Computed values

Formula	Space group	System	Method	Result	measured
HgPtS$_{2}$	P2$_{1}$/c, no. 14	-	a calculation of effective masses (r2SCAN on HSE06's structure, without spin-orbit coupling)	hole mass in the lightest direction 0.69 mₑ; hole mass in the heaviest direction 2.38 mₑ; holes' distance to the next band at their edge 0.48 eV; electrons' least distance to the next band, among the states near their edge 0.82 eV; holes' least distance to the next band, among the states near their edge 0.02 eV	-
ZrTiS4	P2/m	-	DFT-HSE06	calculated band gap 1.13 eV	-
BaThN$_{2}$	P6$_{3}$/mmc, no. 194	-	DFT-r2SCAN	static dielectric constant 66.7	-
LiSnSb	F$\bar{4}$3m, no. 216	wavelength: 250, thickness: 10	PBEsol, from the optical spectrum	plasma energy of the free electrons 2.11 eV	-
Ti$_{4}$As$_{3}$	I$\bar{4}$3d, no. 220	-	DFT-r2SCAN	magnetic moment 0.00 μB/atom	-
SrCd$_{2}$SbAs	P2$_{1}$/m, no. 11	-	DFT-HSE06	calculated band gap 0.67 eV	-
LiB$_{2}$O$_{3}$F	R3, no. 146	-	DFT-r2SCAN	volume 11.1 Å³/atom	-
ScRuTe	F-43m	-	DFT-r2SCAN	phonon-limited resistivity at 300 K along the best direction in r2SCAN 40.92 μΩ cm; ratio of the highest to the lowest resistivity by direction in r2SCAN 1; phonon-limited resistivity at 77 K by Ziman's formula in r2SCAN 6.69 μΩ cm; rise of the phonon-limited resistivity with temperature at 300 K in r2SCAN 0.36 % per K; Drude lifetime of the electrons at 300 K in r2SCAN 7.3 fs; plasma energy in r2SCAN 4.04 eV	-
KTa$_{2}$Nb$_{2}$O$_{6}$	P4/mmm, no. 123	-	DFT-r2SCAN	magnetic moment 0.00 μB/atom	-
Tc$_{5}$ZnGa$_{3}$Si$_{6}$	P1, no. 1	-	DFT-r2SCAN	formation energy -0.47 eV/atom	-
ScO(OH)	Cmc21	-	DFT-r2SCAN	static dielectric constant 11.2	-
ScMgZr2	P3m1	-	DFT-r2SCAN	magnetic moment 0.00 μB/atom	-
NaPaO$_{3}$	R3c, no. 161	-	r2SCAN+rVV10	formation energy -3.32 eV/atom	-
AlTeBr	Pca2$_{1}$, no. 29	orbitals: Al Br Te	r2SCAN+rVV10	exfoliation energy 11.7 meV/Å²; share of Al s at the top of a free layer's filled states 0.0 %; share of Al p at the top of a free layer's filled states 3 %; share of Br s at the top of a free layer's filled states 0.0 %; share of Br p at the top of a free layer's filled states 32 %; share of Te s at the top of a free layer's filled states 1 %	-
La2O2Se	I4/mmm	temperature: 300	Boltzmann equation in PET-MAD (on a structure that the potential relaxed and DFT didn't)	mean lattice thermal conductivity at 300 K by the Boltzmann equation in a learned potential 8.70 W/(m K); lattice thermal conductivity in its best direction at 300 K by the Boltzmann equation in a learned potential 11.20 W/(m K); lattice thermal conductivity in its worst direction at 300 K by the Boltzmann equation in a learned potential 3.70 W/(m K); ratio of the best direction's lattice thermal conductivity to the worst's at 300 K by the Boltzmann equation in a learned potential 3.03; mean lattice thermal conductivity with one isotope of each element at 300 K by the Boltzmann equation in a learned potential 8.80 W/(m K); mean width of the phonons, as a share of their frequency, at 300 K by the Boltzmann equation in a learned potential 1.5 %	-
LiHgSeBr	Pmm2	-	DFT-HSE06	calculated least direct gap 1.24 eV; density 5.47 g/cm³; energy above competing phases 36 meV/atom	-
BaAlSi$_{3}$	I4mm, no. 107	-	r2SCAN, from the optical spectrum	plasma energy of the free electrons 6.00 eV	-
calcite-type zinc carbonate	-	-	DFT-r2SCAN	formation energy -1.57 eV/atom	formation enthalpy = -812.78 kJ/mol (298.15 K)
LiAgCeCl$_{6}$	P312, no. 149	-	r2SCAN+rVV10	volume 24.7 Å³/atom	-
β-tin tungstate	-	-	an independent-particle absorption spectrum (r2SCAN+rVV10, shifted to HSE06's gap)	birefringence at 589 nm 0.000; refractive index at 589 nm 2.18; calculated height of the onset of absorption above the band gap 0.02 eV	-
Cs$_{2}$S$_{2}$O$_{7}$ (cesium pyrosulfate)	C2, no. 5	-	DFT-r2SCAN	density 2.92 g/cm³; energy above competing phases 19 meV/atom; cohesive energy 4.26 eV/atom	-
YPd2Si2	I4/mmm	-	DFT-PBEsol	density 7.15 g/cm³; states at Fermi level 0.47 per eV per atom	-
BiCl$_{3}$ (bismuth chloride)	P6$_{3}$/mmc, no. 194	-	DFT-HSE06	calculated least direct gap 4.49 eV	-
LiPa$_{3}$S$_{8}$	Amm2, no. 38	-	r2SCAN, of the electrons alone, at long wavelengths	birefringence 0.081; refractive index 3.040	-
alpha-uranium trioxide	P$\bar{3}$m1, no. 164	-	DFT-r2SCAN	magnetic moment 0.00 μB/atom	-
Hf$_{3}$InC$_{2}$	P6$_{3}$/mmc, no. 194	-	r2SCAN+rVV10	highest plasma frequency of any direction 4.33 eV; difference between the highest and the lowest plasma frequency 2.84 eV	-
ZnH4C4O4	C2	-	DFT-r2SCAN	density 2.21 g/cm³; energy above competing phases 102 meV/atom; cohesive energy 4.86 eV/atom	-
K$_{4}$HgAs$_{2}$	R$\bar{3}$m, no. 166	-	derived from G₀W₀@r2SCAN (with r2SCAN's spin-orbit coupling added)	calculated mismatch between 2.3 eV and the gap by G0W0 with spin-orbit coupling 0.43 eV	-
K$_{2}$ZnMo$_{2}$O$_{8}$·2H$_{2}$O	P$\bar{1}$, no. 2	-	r2SCAN+rVV10	change of the mean refractive index with pressure 18.08 10⁻³ per GPa; largest stress-optic coefficient 6.46 per TPa; largest acousto-optic figure of merit for longitudinal sound 13.2 10⁻¹⁵ s³/kg; largest Brillouin figure n⁷p²/ρv 227.1 10⁻⁹ m² s/kg	-
Na$_{2}$HfF$_{6}$ (sodium hexafluorohafnate)	P$\bar{3}$1m, no. 162	-	PBE0	volume 14.1 Å³/atom	-
LaN	R3m	-	r2SCAN+rVV10	magnetic moment 0.00 μB/atom	-
SnS$_{2}$O$_{6}$F$_{2}$	P2$_{1}$/c, no. 14	-	DFT-HSE06	calculated least direct gap 5.80 eV	-